First-principles data

crystal; space group; theory; enthalpy of formation [eV atom⁻¹]
RbLiO; F-43m; hybrid DFT (HSE06); -0.8
Pb2Zn3S2Te3; R3m; PET-OMat-S (machine-learned potential); -0.4